First-principles data

| crystal | space group | system | functional | remark | isotropic ¹¹⁹Sn hyperfine coupling constant A<sub>iso</sub> [MHz] | A<sub>dip</sub>(¹¹⁹Sn) (A∥ = A<sub>iso</sub> + 2A_dip) [MHz] |
|---|---|---|---|---|---|---|
| rutile SnO<sub>2</sub> | #136 | Ni-on-Sn substitution, charge +1, spin 1/2, about C2v symmetry, nucleus: Sn with 6 O at 2.06 to 2.09 Å, 4.89 Å from the atom with the most spin, mean of 4 alike | PBEsol on HSE06 geometries | the isotropic part lacks core polarization | 17.0 | -0.18 |